According to r²SCAN+rVV10 with HSE06 band edges, LaAlO3(11-20) [R-3c] on TiNiSn(110) [F-43m] has a valence band discontinuity ΔEv (positive if higher in LaAlO3) of -3.73 eV and a conduction band discontinuity ΔEc (positive if higher in LaAlO3) of 0.915 eV.

At the r²SCAN+rVV10 with HSE06 band edges level, Fm-3m CaF2(111) on I41/a CaZnF4(101), fit 2 shows a valence band discontinuity ΔEv (positive if higher in CaF2) of 0.00658 eV and a conduction band discontinuity ΔEc (positive if higher in CaF2) of 1.68 eV.

At the r²SCAN+rVV10 with HSE06 band edges level, Bi2Al4O9(100) [Pbam] on SrO(100) [Fm-3m], coincidence cell 2 shows a valence band discontinuity ΔEv (positive if higher in Bi2Al4O9) of -0.356 eV and a conduction band discontinuity ΔEc (positive if higher in Bi2Al4O9) of -1.27 eV.

At the r²SCAN+rVV10 with HSE06 band edges level, LaTaO4(100) [P21/c] on ZnF2(100) [P42/mnm] shows a valence band discontinuity ΔEv (positive if higher in LaTaO4) of 1.68 eV and a conduction band discontinuity ΔEc (positive if higher in LaTaO4) of 0.521 eV.

At the r²SCAN+rVV10 with HSE06 band edges level, RuTe2(100) [Pa-3] on BaSnO3(100) [Pm-3m] shows a valence band discontinuity ΔEv (positive if higher in RuTe2) of 1.23 eV and a conduction band discontinuity ΔEc (positive if higher in RuTe2) of -0.652 eV.

According to r²SCAN+rVV10 with HSE06 band edges, P63/mmc InGaO3(0001) on P42/mnm SnO2(101), fit 2 has a valence band discontinuity ΔEv (positive if higher in InGaO3) of -0.125 eV and a conduction band discontinuity ΔEc (positive if higher in InGaO3) of 0.319 eV.

At the r²SCAN+rVV10 with HSE06 band edges level, AlInN2(100) [Pmc21] [wurtzite (11-20)] on Pr2O2Se(01-11) [P-3m1] (remark: 4f levels left out) shows a valence band discontinuity ΔEv (positive if higher in AlInN2) of -0.846 eV and a conduction band discontinuity ΔEc (positive if higher in AlInN2) of -1.33 eV.

According to r²SCAN+rVV10 with HSE06 band edges, InGaO3(10-12) [P63/mmc] on PbTe(110) [Fm-3m], coincidence cell 2 has a valence band discontinuity ΔEv (positive if higher in InGaO3) of -3.45 eV and a conduction band discontinuity ΔEc (positive if higher in InGaO3) of -0.538 eV.